Q: What does a mean-field microkinetic model on RPBE//rev-vdW-DF2 (worse than guessing on published processes) give for thermal ALD of Ru on Ru(0001) from RuOF4, then H2 (doses: 10 Pa for 2 s then 100 Pa for 10 s, with 5 s purges) (remark: this model missed its lab check; etching; that may be false, as this functional puts deposition too far uphill; etching may be this functional's error)?
A: The net Ru atom uptake per ALD cycle at 400 °C is -1.3 atoms/nm².